First-principles data

At the HSEsol level, monoclinic PtCd₇Ag₁₆Si₈Se₂₄S₈ (Cm) shows a theoretical band gap of 0.99 eV.
According to HSE06, rhombohedral Mo₂Ta₂O₁₁ (R-3m) has a theoretical band gap of 4.04 eV.
At the TASK level, hexagonal RhAlO₃ (P6₃/mmc) shows a theoretical band gap of 2.31 eV.
At the HSE06 level, orthorhombic Ta₉Au₂BiAg₈Cs₂₀Te₄₀ (F222) shows a theoretical band gap of 0.87 eV.
At the HSE06 level, triclinic PbZn₇Ge₈As₁₆ (P1) shows a theoretical band gap of 0.30 eV.
At the r2SCAN level, Li7AlNb2O10 (P-1) shows a theoretical band gap of 4.29 eV.
According to HSE06, W7S22 (P1) has a theoretical band gap of 2.03 eV.
At the DD-RSH-CAM with spin-orbit coupling level, rhombohedral ZnS (R3m) shows a theoretical band gap of 4.07 eV. Experiment gives ZnS (phase not stated) a band gap of 3.66 eV (direct, bulk).
At the HSE06 level, benitoite-type TiBaGe₃O₉ shows a theoretical band gap of 4.99 eV.
At the HSE06 level, Bi8Cu7RuO8Se8 (P-4m2) shows a theoretical band gap of 0.45 eV.
According to TASK, monoclinic Zr₂TeO₆ (P2₁/c) has a theoretical band gap of 4.21 eV.
According to HSE06, rhombohedral MnSi₆₂S (R3m) has a theoretical band gap of 0.29 eV.